Simulation summary

1. Cs2CuI8 (space group P-1): r²SCAN+rVV10 m_e*[100] 0.52 mₑ, electron effective mass at 19° from [011̄] 5.8 mₑ
2. orthorhombic Sr-Cu-In compound Sr₃Cu₂In₉ (space group Immm, no. 71): r2SCAN avg. Bader charge (Sr) 1.34 e, avg. Bader charge (Cu) -0.36 e, avg. Bader charge (In) -0.37 e
3. trigonal cobalt thorium bromide (CoThBr) (space group P3̄m1, no. 164): r²SCAN+rVV10 formation energy from the elements -0.94 eV/atom
4. monoclinic sodium manganese hafnium telluride (Na₂MnHf₂Te₆) (space group C2/m, no. 12): r²SCAN+rVV10 maximum integrated spin magnetization within an atomic sphere 4.45 Bohr magnetons
5. monoclinic C₁₂H₈CuI₂N₂O₄ (space group P2₁/c, no. 14): r²SCAN+rVV10 N 2p orbital occupancy per atom 3.6, VBM-referenced center of mass of the occupied N 2p partial DOS -5.50 eV, H 1s orbital occupancy per atom 0.7, VBM-referenced center of mass of the occupied H 1s partial DOS -6.43 eV, Cu 3d orbital occupancy per atom 9.3, VBM-referenced center of mass of the occupied Cu 3d partial DOS -2.31 eV
6. monoclinic cesium rubidium plutonium oxide (Cs₂Rb₃PuO₆) (space group C2/m, no. 12): r²SCAN+U Cs 5p orbital occupancy per atom 5.9, VBM-referenced center of mass of the occupied Cs 5p partial DOS -7.37 eV, Rb 4p orbital occupancy per atom 5.9, VBM-referenced center of mass of the occupied Rb 4p partial DOS -10.25 eV, Pu 6d orbital occupancy per atom 1.7, VBM-referenced center of mass of the occupied Pu 6d partial DOS -2.43 eV
7. orthorhombic ordered RbI₀.₇₅Br₀.₂₅ (space group Cmmm, no. 65): r²SCAN+rVV10 nearest-neighbour Rb–Br distance 3.51 Å, nearest-neighbour Rb–I distance 3.60 Å
8. Ca2NiCu (space group Amm2): r2SCAN ε′(633 nm) -3.4, ε_2 at 633 nm 15
9. trigonal Hf-Cu-Au-Ga compound Hf₂CuAuGa₂ (space group P3m1, no. 156): r2SCAN formation energy from the elements -0.51 eV/atom
10. monoclinic EuHfSi₂O₇ (space group C2, no. 5): r2SCAN bandgap pressure coefficient α_P 1.9 meV/GPa, calculated change in band gap per unit volumetric strain -0.27 eV, calculated rate of change of the minimum vertical gap with the natural logarithm of volume 0.03 eV, fractional change in magnetic moment per fractional change in volume 0.01, bulk modulus 139 GPa
11. orthorhombic Ti-Nb-Mn compound TiNb₅Mn₆ (space group Immm, no. 71): r2SCAN ε′(633 nm) 21, ε_2 at 633 nm 46
12. orthorhombic lanthanum copper indium sulfide (La₂CuInS₅) (space group Cmc2₁, no. 36): r2SCAN bandgap pressure coefficient α_P 28.2 meV/GPa, calculated change in band gap per unit volumetric strain -2.36 eV, calculated rate of change of the minimum vertical gap with the natural logarithm of volume -2.36 eV, bulk modulus 83.4 GPa